First-principles data

* Sr2CuO3 (Immm), -1% uniaxial strain along [001]: PBEsol+DMFT max. d-shell μ_inst 0.756 μ_B